Simulation summary

Task: estimate the r2SCAN result for SrLa2Sc2O7 in I4/mmm, No. 139.
Answer: shear modulus G 76 GPa and E-modulus 194 GPa

Q: What does r2SCAN+rVV10 give for HgCd4Te5 in R3m?
A: The shear modulus G is 14 GPa and the E-modulus is 37 GPa.

Q: What does r2SCAN give for CuZr15O32 in P1, No. 1?
A: The shear modulus G is 100 GPa and the E-modulus is 260 GPa.

Task: estimate the r2SCAN result for Ca2VN3 in C2/c, No. 15.
Answer: shear modulus G 55 GPa and E-modulus 141 GPa

Q: What does r2SCAN give for Ga2SbAs in I-42d?
A: The shear modulus G is 40 GPa and the E-modulus is 100 GPa.

Task: estimate the r2SCAN+rVV10 result for Cr3TeI7 in P3m1, No. 156.
Answer: shear modulus G 13 GPa and E-modulus 33 GPa

Q: What does r2SCAN give for Ti5TaC3 in C2/m, No. 12?
A: The shear modulus G is 123 GPa and the E-modulus is 308 GPa.

Q: What does r2SCAN+rVV10 give for ZnGa2GeN4 in I-42m, No. 121?
A: The shear modulus G is 107 GPa and the E-modulus is 273 GPa.

Q: What does r2SCAN give for Zr2Mn3Ni4 in C2/m, No. 12?
A: The shear modulus G is 56 GPa and the E-modulus is 147 GPa.

Q: What does r2SCAN give for TaAl2 in Pnma, No. 62?
A: The shear modulus G is 95 GPa and the E-modulus is 235 GPa.

Q: What does r2SCAN give for BaCu3Si2 in Cmcm, No. 63?
A: The shear modulus G is 36 GPa and the E-modulus is 96 GPa.

Q: What does r2SCAN give for Sc2S3-type Lu2Se3?
A: The shear modulus G is 33 GPa and the E-modulus is 80 GPa.

Q: What does PBEsol give for VGe2 in P6222, No. 180?
A: The shear modulus G is 113 GPa and the E-modulus is 271 GPa.

Q: What does r2SCAN give for DyCu7Al5 in Imm2, No. 44?
A: The shear modulus G is 57 GPa and the E-modulus is 147 GPa.

Task: estimate the r2SCAN result for Mo3CoB3 in Cmcm, No. 63.
Answer: shear modulus G 208 GPa and E-modulus 516 GPa

Task: estimate the r2SCAN result for SrPd5 in P6/mmm, No. 191.
Answer: shear modulus G 50 GPa and E-modulus 131 GPa

Task: estimate the r2SCAN result for IrCuGe24Si32P6 in P1.
Answer: shear modulus G 55 GPa and E-modulus 136 GPa

Task: estimate the r2SCAN result for Cu3AsSe4 in Pmn21, No. 31.
Answer: shear modulus G 28 GPa and E-modulus 74 GPa
As measured, Cu3AsSe4 (I-42m) has a shear modulus of 25.2 GPa (298 K, ultrasound) and a Young's modulus of 70 GPa (298 K).

Task: estimate the r2SCAN result for Ba2Fe2OS2F2 in I4/mmm.
Answer: shear modulus G 39 GPa and E-modulus 100 GPa

Q: What does r2SCAN give for BiAl31N32 in P-43m, No. 215?
A: The shear modulus G is 111 GPa and the E-modulus is 282 GPa.

Task: estimate the r2SCAN+rVV10 result for AgPS in Pnma, No. 62.
Answer: shear modulus G 17 GPa and E-modulus 46 GPa

Task: estimate the r2SCAN+rVV10 result for LiSb2Te4 in R-3m, No. 166.
Answer: shear modulus G 17 GPa and E-modulus 42 GPa

Task: estimate the r2SCAN+rVV10 result for paraelectric SbSI.
Answer: shear modulus G 12 GPa and E-modulus 31 GPa

Task: estimate the r2SCAN+rVV10 result for InTe-II.
Answer: shear modulus G 16 GPa and E-modulus 44 GPa

Task: estimate the r2SCAN result for YHf2B6 in P6/mmm, No. 191.
Answer: shear modulus G 221 GPa and E-modulus 498 GPa

Q: What does r2SCAN give for Sr3CaIr2O9 in P21/c?
A: The shear modulus G is 63 GPa and the E-modulus is 166 GPa.

Task: estimate the r2SCAN+rVV10 result for MgRhSi in Pnma, No. 62.
Answer: shear modulus G 59 GPa and E-modulus 156 GPa

Q: What does r2SCAN+rVV10 give for Ba4TiBi4 in P-43n, No. 218?
A: The shear modulus G is 15 GPa and the E-modulus is 39 GPa.

Task: estimate the r2SCAN result for Pd8Cu2In in C2/m.
Answer: shear modulus G 51 GPa and E-modulus 139 GPa

Task: estimate the r2SCAN+rVV10 result for TlGe3SbTe5 in Cm.
Answer: shear modulus G 17 GPa and E-modulus 43 GPa

Task: estimate the r2SCAN result for Ag2HgGeTe2S2 in P1, No. 1.
Answer: shear modulus G 14 GPa and E-modulus 38 GPa

Q: What does r2SCAN+U give for CaMnGeO4 in Pnma, No. 62?
A: The shear modulus G is 46 GPa and the E-modulus is 120 GPa.